Calculations on interstitial oxygen in amorphous gallium zinc oxide (Ga:Zn = 5:1) (at a site where it rests at charge 0 as a peroxide ion, with O bonded to Ga at 1.90 Å, and O bonded to Ga at 1.92 Å, Ga at 2.01 Å) with HISS (remark: a learned potential made the glass; not checked against measurements, and a related check on crystals missed; a single hole may be bound too weakly; one site in one model) yield an effective electron–electron correlation energy U of -1.10 eV. With HISS, we obtain for nitrogen incorporated in place of oxygen in a low-density amorphous InGaZnO4 network (mass density 4.75 g/cm³) (oxygen site, original nearest neighbors: Ga 1.84 Å, In 2.04 Å, In 2.11 Å) (remark: a learned potential made the glass; not checked against measurements, and a related check on crystals missed; a single hole may be bound too weakly; one site in one model) an effective electron–electron correlation energy U of 1.14 eV. With HSE06 (relaxed in HSE06), we obtain for N-doped amorphous In-Ga-O (one N_O, In:Ga = 2:1) (O site, originally CN = 4 with r(O–In) = 2.12, 2.15, 2.24, 2.26 Å) (remark: a learned potential made the glass; not checked against measurements, and a related check on crystals missed; one site in one model) an effective electron–electron correlation energy U of -0.47 eV. Calculations on missing O atom near the interface of amorphous Al2O3 with amorphous InGaZnO4 (within a-Al2O3, 5.1 Å beyond interface 2, first shell of 3 Al) with DFT (r2SCAN) (remark: one site in one model; includes a wider rearrangement of the stack; not converged with the cell's size; a lower structure may be missing; the same calculation in HSE06 missed its lab check) yield an effective electron correlation energy, U_eff, of the defect in charge state +1 of -1.75 eV. Calculations on N-doped amorphous In-Zn-O (one N_O, In:Zn = 1:3) (O site with initial bond lengths O–In = 2.08, 2.11, 2.35 Å and O–Zn = 2.15 Å) with HSE06 (relaxed in HSE06) (remark: a learned potential made the glass; not checked against measurements, and a related check on crystals missed; one site in one model) yield an effective electron–electron correlation energy U of -0.77 eV. Calculations on a Si dangling bond back-bonded to three O atoms near the SiO2/Si(110) interface (distance from interface 2 into the amorphous SiO2: 4.3 Å) with TASK (remark: one site in one model; the same calculation in HSE06 missed its lab check) yield an effective electron correlation energy, U_eff, of the defect in charge state 0 of 2.08 eV. Calculations on self-trapped holes (a peroxide at charge +2) in amorphous In-Ga-Zn oxide (In:Ga:Zn = 2:1:2) (on atoms within a few Å of an O site at the top of the valence band, originally bonded to Ga at 1.90 Å, Zn at 1.94 Å, Zn at 2.04 Å, In at 2.11 Å) with hybrid DFT (HSE06) (remark: a learned potential made the glass; not checked against measurements, and a related check on crystals missed; a single hole may be bound too weakly; one site in one model; includes a lasting rearrangement of the glass) yield an effective electron–electron correlation energy U of -0.58 eV. With DFT (r2SCAN), we obtain for the O-site N dopant in amorphous InGaZnO (In/Ga/Zn = 2/1/1) (oxygen site, original nearest neighbors: Ga 1.87 Å, In 2.10 Å, In 2.25 Å) (remark: a learned potential made the glass; not checked against measurements, and a related check on crystals missed; a single hole may be bound too weakly; one site in one model) an effective electron–electron correlation energy U of 0.07 eV. With HISS, we obtain for interstitial H near the interface of amorphous HfO2 on amorphous InGa3Zn2O8 (3.3 Å into the amorphous InGa3Zn2O8 from interface 2, bonded to 1 O at charge +1, bonded to 1 O at charge -1) (remark: one site in one model; includes a wider rearrangement of the stack; the H stays a proton, with its electrons on the stack's own atoms; not converged with the cell's size; a charge may be bound only by the small cell; its depth differs with its charge; the same calculation in HSE06 missed its lab check) an effective electron correlation energy, U_eff, of the defect in charge state 0 of -1.54 eV. With DFT (r2SCAN), we obtain for H_i near the pseudomorphic Si0.5Ge0.5/Si(001) interface (z = 7.4 Å into Si0.5Ge0.5 from interface 1, at charge +1 1 Ge and 1 Si neighbours, at charge -1 1 Si neighbours) (remark: one site in one model; the same calculation in HSE06 missed its lab check) an effective electron correlation energy, U_eff, of the defect in charge state 0 of -0.44 eV. With DFT (r2SCAN), we obtain for a Si_3≡Si• defect near the interface of the ZrO2/SiO2/Si(001) stack (0.6 Å below the upper SiO2/Si(001) interface (interface 1), in the Si) (remark: one site in one model; the same calculation in HSE06 failed its lab check) an effective electron correlation energy, U_eff, of the defect in charge state 0 of 0.71 eV. Calculations on the O-site N dopant in amorphous InGaZnO (In/Ga/Zn = 5/1/6) (per-site values, averaged) with DFT (r2SCAN) (remark: a learned potential made the glass; not checked against measurements, and a related check on crystals missed; a single hole may be bound too weakly) yield an effective electron–electron correlation energy U of 0.25 eV. Calculations on H interstitial defect in the vicinity of the orthorhombic Hf0.5Zr0.5O2(100)/a-SiO2 interface (d = 2.7 Å from interface 2 into a-SiO2, bonding: 1 O (q = +1), 1 Si + 1 Zr (q = -1)) with hybrid DFT (HSE06) (remark: one site in one model; its depth differs with its charge; this method missed its lab check) yield an effective electron correlation energy, U_eff, of the defect in charge state 0 of -4.19 eV. Calculations on an O vacancy near the a-Al2O3/c-In2O3(001) (bixbyite) interface (4.7 Å into the bixbyite In2O3 from interface 1, at a site bonded to 4 In) with DFT (r2SCAN) (remark: one site in one model; the same calculation in HSE06 missed its lab check) yield an effective electron correlation energy, U_eff, of the defect in charge state +1 of 0.18 eV. Calculations on extra H atom at an interstitial site near the amorphous Al2O3/amorphous InGa3Zn2O8 interface (2.4 Å from interface 2 in a-Al2O3, bonded to 1 O for q = +1 and to 2 Al for q = -1) with HISS (remark: one site in one model; the same calculation in HSE06 missed its lab check) yield an effective electron correlation energy, U_eff, of the defect in charge state 0 of -3.72 eV. With HISS, we obtain for interstitial O in amorphous In-Ga oxide (In:Ga = 3:1) (at a site where it rests at charge 0 as a peroxide ion, with O bonded to In at 2.23 Å, In at 2.24 Å, and O bonded to In at 2.07 Å, In at 2.17 Å) (remark: a learned potential made the glass; not checked against measurements, and a related check on crystals missed; a single hole may be bound too weakly; one site in one model) an effective electron–electron correlation energy U of -1.19 eV.